Calculations on a native silicon interstitial in 4H-silicon carbide (4H polytype, charge +3, spin 1/2, about C3v symmetry, nucleus: C with 4 Si at 1.89 to 1.91 Å, 2.68 Å from the atom with the most spin, mean of 3 alike) with hybrid DFT (HSE06) (remark: this charge is never the stable one) yield a smallest-magnitude principal component of the carbon-13 HFC tensor of 16.3 MHz, a ¹³C hyperfine tensor eigenvalue with the second-largest absolute value of 16.8 MHz, an A(¹³C) principal value (largest in magnitude) of 28.5 MHz and a core contribution to A_iso(¹³C) of -3.25 MHz.
Calculations on the complex formed by a vacancy and a vacancy in C (carbon) (space group Fd3̄m) (charge 0, spin 1, about C2 symmetry, nucleus: C with 3 C at 1.50 to 1.51 Å, 2.64 Å from the atom with the most spin, mean of 2 alike) with hybrid DFT (HSE06) (remark: the ground state is unsure; may be spin-contaminated) yield a smallest-magnitude principal component of the carbon-13 HFC tensor of -35.8 MHz, a ¹³C hyperfine tensor eigenvalue with the second-largest absolute value of -36.5 MHz, an A(¹³C) principal value (largest in magnitude) of -89.1 MHz and a core contribution to A_iso(¹³C) of 20.9 MHz.